Computed values

| crystal | symmetry | theory | result |
|---|---|---|---|
| copper cadmium oxide Cu<sub>2</sub>CdO<sub>3</sub> | Pmmn, orthorhombic | r²SCAN+U | number of electrons in occupied 3d states per Cu atom 9.2; copper 3d band centre (filled states only, valence band top at zero) -3.55 eV; number of electrons in occupied 4d states per Cd atom 9.9; cadmium 4d band centre (filled states only, valence band top at zero) -6.98 eV; number of electrons in occupied 2p states per O atom 5.2; oxygen 2p band centre (filled states only, valence band top at zero) -2.98 eV |
| Ir5B4 | P63/mmc | r²SCAN | B–B nearest-neighbor distance 2.10 angstrom; shortest Ir–B distance 2.10 angstrom |
| CrPt<sub>6</sub>Al intermetallic | P4/mmm, tetragonal | r²SCAN | ħω_p (intraband, unscreened) 4.70 eV; lowest bare plasma energy over all polarisations 4.42 eV; energy of the lowest plasmon mode 22.03 eV; −Re(ε)/Im(ε) at a wavelength of 633 nm 0.02; absorptance averaged over the solar spectrum in the opaque limit 36 %; daylight transmittance of a 10 nm film 16 % |
| full-Heusler Co<sub>2</sub>ZrGa | Fm-3m, cubic | r²SCAN | bulk modulus 153 GPa |
| Hf<sub>4</sub>Co<sub>2</sub>AsP | Pm, monoclinic | r²SCAN | abs. cross section per particle volume (small sphere in water, 400–700 nm) 14 μm²/μm³; abs. cross section per particle volume (small sphere in water, 700–1350 nm) 6.1 μm²/μm³ |
| Au<sub>6</sub>InGa intermetallic | P4/mmm, tetragonal | r²SCAN | g(E<sub>F</sub>) 0.31 per eV per atom |
| KAsO<sub>3</sub> | P2<sub>1</sub>2<sub>1</sub>2<sub>1</sub>, orthorhombic | r²SCAN | a-axis electron effective mass 0.53 m_0; electron effective mass along [001] 0.64 m_0; conduction-band effective mass along b 0.68 m_0 |
| Ba2Ag3AuSb4 | P-4m2 | r²SCAN+rVV10 | L* 72; CIE 1976 a* coordinate -3; CIELAB yellow-blue coordinate b* -8; CIELAB chroma C* 8 |
| mercury zirconium iodide HgZr<sub>2</sub>I<sub>4</sub> | C2/m, monoclinic | r²SCAN+rVV10 shifted to the HSE06 gap | RI (589 nm, ⊥ bc plane) 2.77; n<sub>b</sub>(589 nm) 3.33; c-axis refractive index at 589 nm 3.59 |
| titanium tin boride Ti<sub>3</sub>SnB | Pm-3m, cubic | r²SCAN | number of electrons in occupied 3d states per Ti atom 2.9; occupied Ti 3d band center relative to the Fermi level -2.02 eV; number of electrons in occupied 5s states per Sn atom 1.4; occupied Sn 5s band center relative to the Fermi level -8.23 eV; number of electrons in occupied 5p states per Sn atom 3.2; occupied Sn 5p band center relative to the Fermi level -3.08 eV |
| Ba<sub>4</sub>Ag<sub>3</sub>Zn intermetallic | Pmm2, orthorhombic | r²SCAN | L* 78; CIE 1976 a* coordinate 0.00; CIELAB yellow-blue coordinate b* 11; CIELAB chroma C* 11 |
| RaTiSi<sub>3</sub>O<sub>9</sub> | P-6c2, hexagonal | r²SCAN | mean Bader atomic volume of radium 29.5 Å³; mean Bader atomic volume of titanium 6.7 Å³; mean Bader atomic volume of silicon 2.8 Å³; mean Bader atomic volume of oxygen 16.0 Å³ |
| Ti2Rh3Sn2 | R3m | r²SCAN | net magnetic moment μ 0.1 μB/atom |
| In2Sn5 | Immm | r²SCAN | abs. cross section per particle volume (small sphere in water, 400–700 nm) 5.1 μm²/μm³; abs. cross section per particle volume (small sphere in water, 700–1350 nm) 1.4 μm²/μm³ |
| cerium nickel nitride Ce<sub>2</sub>NiN<sub>2</sub> | I4/mmm, tetragonal | r²SCAN | absorptive part of the interband relative permittivity at 3 eV 6.5; absorptive part of the interband relative permittivity at 5 eV 7.1 |
| Ir<sub>3</sub>InGa<sub>2</sub> intermetallic | P4/mmm, tetragonal | r²SCAN | absorptive part of the interband relative permittivity at 3 eV 12; absorptive part of the interband relative permittivity at 5 eV 7.6 |